Computed values

crystal  symmetry  theory  remark  result
MAX-phase GaTa2C  -  r2SCAN+rVV10  -  elongation of the Wulff polyhedron 1.2; Wulff shape flatness 1; fractional area of the dominant set of symmetry-equivalent faces on the Wulff polyhedron 47 %; Wulff-averaged surface energy 2.63 J/m^2; nanoparticle formation energy (size 5 nm) -0.300 eV/atom; equilibrium crystal shape (ECS) sphericity Ψ 0.94
MnNdSi2  Cmcm  r2SCAN+rVV10  -  elongation of the Wulff polyhedron 1.03; Wulff shape flatness 1.142; fractional area of the dominant set of symmetry-equivalent faces on the Wulff polyhedron 41 %; Wulff-averaged surface energy 1.40 J/m^2; nanoparticle formation energy (size 5 nm) -0.465 eV/atom; equilibrium crystal shape (ECS) sphericity Ψ 0.93
In4Sb3Se  I-42m  r2SCAN+rVV10  with most of the surface rearranged  elongation of the Wulff polyhedron 1.1; Wulff shape flatness 1; fractional area of the dominant set of symmetry-equivalent faces on the Wulff polyhedron 38 %; Wulff-averaged surface energy 0.39 J/m^2; nanoparticle formation energy (size 5 nm) -0.106 eV/atom; equilibrium crystal shape (ECS) sphericity Ψ 0.97
CsGdCdS3  Cmcm  r²SCAN  -  elongation of the Wulff polyhedron 1.17; Wulff shape flatness 1.54; fractional area of the dominant set of symmetry-equivalent faces on the Wulff polyhedron 39 %; Wulff-averaged surface energy 0.37 J/m^2; nanoparticle formation energy (size 5 nm) -1.575 eV/atom; equilibrium crystal shape (ECS) sphericity Ψ 0.87
Mg5SeS4  I4/mmm  r2SCAN+rVV10  -  elongation of the Wulff polyhedron 1; Wulff shape flatness 1.09; fractional area of the dominant set of symmetry-equivalent faces on the Wulff polyhedron 64 %; Wulff-averaged surface energy 0.559 J/m^2; nanoparticle formation energy (size 5 nm) -1.549 eV/atom; equilibrium crystal shape (ECS) sphericity Ψ 0.81
Y4N3  R-3m  r2SCAN+D4  -  elongation of the Wulff polyhedron 1; Wulff shape flatness 1.12; Wulff-averaged surface energy 1.26 J/m^2; nanoparticle formation energy (size 5 nm) -1.527 eV/atom
LaScO3  R-3c  r2SCAN+rVV10  -  elongation of the Wulff polyhedron 1; Wulff shape flatness 1.083; fractional area of the dominant set of symmetry-equivalent faces on the Wulff polyhedron 44 %; Wulff-averaged surface energy 1.42 J/m^2; nanoparticle formation energy (size 5 nm) -3.727 eV/atom; equilibrium crystal shape (ECS) sphericity Ψ 0.94
Ti5CN4  R-3m  r²SCAN  -  elongation of the Wulff polyhedron 1; Wulff shape flatness 1; fractional area of the dominant set of symmetry-equivalent faces on the Wulff polyhedron 100 %; Wulff-averaged surface energy 1.555 J/m^2; nanoparticle formation energy (size 5 nm) -1.626 eV/atom; equilibrium crystal shape (ECS) sphericity Ψ 0.81
GaNb4C3  P63/mmc  r²SCAN  -  elongation of the Wulff polyhedron 1.1; Wulff shape flatness 1; fractional area of the dominant set of symmetry-equivalent faces on the Wulff polyhedron 37 %; Wulff-averaged surface energy 2.37 J/m^2; nanoparticle formation energy (size 5 nm) -0.416 eV/atom; equilibrium crystal shape (ECS) sphericity Ψ 0.94
pyrochlore gadolinium zirconate  -  r²SCAN  with most of the surface rearranged  elongation of the Wulff polyhedron 1; Wulff shape flatness 1; Wulff-averaged surface energy 1.227 J/m^2; nanoparticle formation energy (size 5 nm) -3.613 eV/atom; equilibrium crystal shape (ECS) sphericity Ψ 0.93
Ca6Bi3O2  I4/mmm  r2SCAN+rVV10  -  elongation of the Wulff polyhedron 1; Wulff shape flatness 1.41; fractional area of the dominant set of symmetry-equivalent faces on the Wulff polyhedron 39 %; Wulff-averaged surface energy 0.656 J/m^2; nanoparticle formation energy (size 5 nm) -1.663 eV/atom; equilibrium crystal shape (ECS) sphericity Ψ 0.89
L12 scandium trialuminide  -  r2SCAN+rVV10  -  elongation of the Wulff polyhedron 1; Wulff shape flatness 1; fractional area of the dominant set of symmetry-equivalent faces on the Wulff polyhedron 49 %; Wulff-averaged surface energy 1.583 J/m^2; nanoparticle formation energy (size 5 nm) -0.274 eV/atom; equilibrium crystal shape (ECS) sphericity Ψ 0.95
BaThTe4  C2/m  r2SCAN+rVV10  -  elongation of the Wulff polyhedron 1.42; Wulff shape flatness 1.087; fractional area of the dominant set of symmetry-equivalent faces on the Wulff polyhedron 25 %; Wulff-averaged surface energy 0.49 J/m^2; nanoparticle formation energy (size 5 nm) -1.336 eV/atom; equilibrium crystal shape (ECS) sphericity Ψ 0.91
Th4Ge3Se  I4/mmm  r2SCAN+rVV10  -  elongation of the Wulff polyhedron 1.03; Wulff shape flatness 1; Wulff-averaged surface energy 1.10 J/m^2; nanoparticle formation energy (size 5 nm) -0.906 eV/atom; equilibrium crystal shape (ECS) sphericity Ψ 0.82
scheelite-type strontium molybdate  I41/a  r²SCAN  -  elongation of the Wulff polyhedron 1; Wulff shape flatness 1.18; fractional area of the dominant set of symmetry-equivalent faces on the Wulff polyhedron 48 %; Wulff-averaged surface energy 0.60 J/m^2; nanoparticle formation energy (size 5 nm) -2.701 eV/atom; equilibrium crystal shape (ECS) sphericity Ψ 0.93
V3S4  P63/m  r²SCAN  -  elongation of the Wulff polyhedron 1.32; Wulff shape flatness 1; fractional area of the dominant set of symmetry-equivalent faces on the Wulff polyhedron 52 %; Wulff-averaged surface energy 0.71 J/m^2; nanoparticle formation energy (size 5 nm) -1.152 eV/atom; equilibrium crystal shape (ECS) sphericity Ψ 0.94